tetragonal V$_{4}$O$_{5}$ (I4/m) was studied in r2SCAN+U, where its density equals 5.17 g/cm³ and its energy above competing phases equals 5 meV/atom.
MgMnFeS3 (P1) was studied in r2SCAN+rVV10, where its volume equals 17.6 Å³ per atom.
Within r2SCAN, tetragonal MgCoC (P4$_{2}$/mmc) is found to have a density of 4.32 g/cm³, an energy above competing phases of 297 meV/atom, a cohesive energy of 4.39 eV/atom and a states at Fermi level of 0.07 per eV per atom.
YNi2Au3 (C2221) was studied in r2SCAN, where its energy above competing phases equals 21 meV/atom and its states at Fermi level equals 0.29 per eV per atom.
Within r2SCAN+rVV10, trigonal Cu$_{2}$Pd$_{3}$Te$_{4}$ (P$\bar{3}$m1) is found to have a density of 8.74 g/cm³, an energy above competing phases of 30 meV/atom, a cohesive energy of 3.77 eV/atom and a states at Fermi level of 0.39 per eV per atom.
rhombohedral HfCo$_{3}$ (R$\bar{3}$m) was studied in r2SCAN with spin-orbit coupling in second variation, where its orbital moment of the most magnetic atom in r2SCAN equals 0.113 μB.
Within r2SCAN, orthorhombic Sr$_{3}$Y$_{2}$Si$_{3}$ (Cmce) is found to have a volume of 29.2 Å³ per atom.
Y2AgCuO4 (Amm2) was studied in r2SCAN, where its energy of formation equals -2.54 eV per atom.
Within a learned potential, on a structure that the potential relaxed and DFT didn't, AuSiP2 (I-42d) is found to have a volume by a learned potential, on a structure that it relaxed and DFT didn't of 19.17 Å³ per atom, a formation energy by a learned potential, on a structure that it relaxed and DFT didn't of -0.004 eV per atom and an energy above rivals by a learned potential, on a structure that it relaxed and DFT didn't of 130 meV per atom.
CrRuF8 (P-1) was studied in r2SCAN+U+rVV10, where its density equals 4.02 g/cm³, its energy above competing phases equals 111 meV/atom and its states at Fermi level equals 0.36 per eV per atom.
orthorhombic TiTeF$_{8}$ (Pca2$_{1}$) was studied in r2SCAN+rVV10, where its net moment equals 0.00 μB per atom.
Within PBEsol, cubic BaAs$_{2}$O$_{6}$ (P4$_{1}$32) is found to have a calculated least direct gap of 3.11 eV.
Within r2SCAN+U, rhombohedral Ni$_{3}$MnFeGaO$_{8}$ (R3m) is found to have a largest atomic moment of 3.66 μB, a magnetisation of 0.33 T and a lead of parallel spins over the best other order of -89 meV per magnetic atom.
Within r2SCAN, Ti3Fe3N (Fd-3m) is found to have a largest atomic moment of 2.44 μB, a magnetisation of 0.59 T, a size of the spin polarisation at Fermi level of 14 % and a lead of parallel spins over the best other order of 114 meV per magnetic atom.
orthorhombic MnTh$_{2}$CN$_{2}$ (Immm) was studied in r2SCAN, where its largest atomic moment equals 2.55 μB, its magnetisation equals 0.00 T, its size of the spin polarisation at Fermi level equals 0.00 % and its lead of parallel spins over the best other order equals -235 meV per magnetic atom.
Within r2SCAN+DMFT at 600 K with a fixed double counting, Li3Co2Pt7Ga4 (P4/nmm) (double counting: fixed, bands: r2scan, kelvin: 600) is found to have a magnetic ions' share of the states at the poorer edge of the gap by DMFT, taken as 0 if there is no gap or a wide band sets it of 0.00 %.
Within DD-RSH-CAM with spin-orbit coupling, tetragonal NbO(PO$_{4}$) (I$\bar{4}$m2) is found to have a calculated band gap of 5.13 eV.
Within r2SCAN+rVV10, Rb7Li5Cd3Mn2Fe2Se14 (C2) is found to have a shear modulus of 15 GPa and a Young's modulus of 38 GPa.
RbNdTc2O6 (R3) was studied in r2SCAN, where its volume equals 12.5 Å³ per atom.
monoclinic CrAg (C2/m) was studied in r2SCAN, where its net moment equals 0.00 μB per atom.
Within r2SCAN+rVV10, monoclinic SmPtGeBr$_{7}$ (P2$_{1}$/m) is found to have an energy of formation of -1.16 eV per atom.
Within r2SCAN+rVV10, Ga2SnO3 (P21) is found to have a volume of 13.3 Å³ per atom.
rhombohedral Na$_{6}$Cd$_{2}$O$_{2}$(O$_{2}$)$_{3}$ (R3m) was studied in r2SCAN, where its calculated least direct gap equals 0.38 eV and its calculated band gap with spin-orbit coupling equals 0.36 eV.
monoclinic LaYGa$_{2}$O$_{6}$ (C2/c) was studied in PET-MAD, harmonic, on a structure that the potential relaxed and DFT didn't, where its lowest optical phonon at Γ (negative if imaginary) by a learned potential equals 51 cm⁻¹, its highest phonon at Γ without the LO shift by a learned potential equals 733 cm⁻¹, its lowest phonon among the waves that double the cell (negative if imaginary) by a learned potential equals 50 cm⁻¹, its most imaginary phonon (negative, or 0 if there is none) by a learned potential equals 0 cm⁻¹, its top of the phonon spectrum by a learned potential equals 763 cm⁻¹ and its mean phonon frequency by a learned potential equals 331 cm⁻¹.
cubic AlV$_{3}$O$_{6}$ (Ia$\bar{3}$) was studied in r2SCAN+U, where its density equals 4.59 g/cm³ and its energy above competing phases equals 15 meV/atom.
Within r2SCAN+rVV10, monoclinic Ti$_{2}$Ni$_{3}$Bi$_{3}$ (P2$_{1}$/m) is found to have an energy of formation of -0.22 eV per atom.
Co4Pd6Pt4Be (I4/mmm) was studied in PBEsol, where its bulk modulus equals 230 GPa.
monoclinic Be$_{15}$Al$_{4}$O$_{21}$ (Cm) was studied in G0W0 with the Bethe-Salpeter equation (from r2SCAN), where its calculated optical gap by G0W0 and the Bethe-Salpeter equation equals 9.84 eV and its calculated binding energy of the exciton that the optical gap counts equals 0.74 eV.
Within r2SCAN+rVV10, monoclinic CoSiTe$_{4}$ (C2/m) is found to have a net moment of 0.00 μB per atom.
triclinic Ca$_{3}$TiOS$_{4}$ (P1) was studied in r2SCAN, where its calculated least direct gap equals 1.00 eV.
trigonal ZrNbFe$_{3}$Ga (P$\bar{3}$m1) was studied in r2SCAN, where its volume equals 14.5 Å³ per atom.
Within r2SCAN, hexagonal YZrNi$_{2}$Si$_{2}$ (P6$_{3}$/mmc) is found to have a volume of 16.5 Å³ per atom.